| formula | system | functional | remark | bulk energy of the parent phase with respect to monoclinic P21/c bulk [meV per cation] |
|---|---|---|---|---|
| a free-standing (101) film of 6 cation layers cut from polar orthorhombic (Pmn21) HfO2 | indexed on a 3.4 × 5.1 × 3.8 Å cell, with 1 × (OH⁻ added on the positive face and H⁺ added on the negative face) per 26 Å² cell, faces named by its polarization as cut | one-shot HSE06 on r2SCAN+rVV10 orbitals and geometries | not checked against measurements | 136.2 |
| unsupported 12-cation-layer (101) slab cleaved from ferroelectric o-ZrO2 (Pca21) | polar axis ∥ c, adsorbate-free, P+ and P− faces refer to the as-cut slab | LDA on r2SCAN+rVV10 geometries | not checked against measurements | 40.1 |
| unsupported 8-cation-layer (101) slab cleaved from ferroelectric o-Hf0.5Zr0.5O2 (Pca21) | polar c axis, layer-by-layer Hf/Zr ordering, OH⁻ and H⁺ adsorbed on the positive and negative faces respectively, each at 2 per 37 Å² | one-shot HSE06 on r2SCAN+rVV10 orbitals and geometries | not checked against measurements | 66.1 |